Computed values

When a Si_Al center (site 1 of 2) in InGa2Al2As5 (Cm) (1/6 substitution) is calculated with GGA-PBEsol, the unit cell dimension a is 7.087 angstrom, the cell parameter along the b axis is 4.076 angstrom, the c-axis lattice parameter is 16.75 angstrom, the average distance from the dopant site to its 4 nearest neighbors is 2.423 angstrom and the relative change in volume per atom is -0.027 %.

When In2AlPAs2 (Cm) is calculated with GGA-PBEsol, the unit cell dimension a is 13.74 angstrom, the cell parameter along the b axis is 4.155 angstrom, the c-axis lattice parameter is 5.876 angstrom, the volumetric mass density is 4.786 g cm⁻³, the average nearest-neighbor distance is 2.458 angstrom and the mean interatomic distance between aluminum and its 4 nearest neighbouring atoms is 2.442 angstrom.